First-principles data

Within r²SCAN+rVV10, W(110) with 3.5 Cl atoms per nm² coadsorbed with a pre-existing (2×1) half monolayer of O in three-fold hollow sites (in-plane supercell area: 1.13 nm2) (remark: from a provisional projection) is found to have a mean ICOHP of the intact back bonds to O, W before the modification (surface W bonded to 1 Cl of the added atoms) of -2.70 eV and a mean ICOHP of the intact back bonds to O, W after the modification (surface W bonded to 1 Cl of the added atoms) of -2.61 eV.